Computed values

GeHf₂O₆ in #21 by PBEsol -> mean electron effective mass 0.63 m_e
(110)-oriented TiMnGa₂ surface in #47, 8.8 Å thick film by PW91 -> net magnetic moment 0.53 μB/atom
In₂Ga₆Se₅S₃ in #156, neutral antisite In on the S sublattice (site 2 of 3), 48-site supercell by LDA (remark: doubtful) -> net spin moment of the cell 0.000 μB, largest spin moment on one atom 0.000 μB
Ge₅SiAsP₅ in #8, 2D sheet, 1 ML by SevenNet-l3i5 (machine-learned potential) (remark: doubtful: it includes the strain energy of another functional's geometry) -> formation energy -0.02 eV/atom
Sc₆AlInN₈ in #10 by PET-OMat-S (machine-learned potential) -> volume 11.3 Å³/atom
Cd₅ZnS₂Se₄ in #156, neutral antisite Se on the S sublattice (site 1 of 2), 36-atom cell, μ_i = μ_i(pure element) by PBE (remark: doubtful: it includes the strain energy of another functional's geometry) -> formation energy 0.16 eV
SnGe in P63mc, (10-10) surface, 3.7 Å film, hydrogen-capped by LDA -> surface energy relative to the bulk and H2 molecules 0.311 J/m²
SnSi₆Ge₇ in #8, neutral missing Ge atom (site 7 of 7), 42-atom cell, μ_i = μ_i(pure element) by PBE -> formation energy 2.57 eV